Computed values

- TiIrGe (P-62c): DFT (r2SCAN) n(Ge 4p) per atom summed over filled states 3.0, occupied Ge 4p band center relative to the Fermi level -4.14 eV
- SrYAgTe3 (P21/m): r2SCAN+rVV10 formation energy from the elements -1.43 eV/atom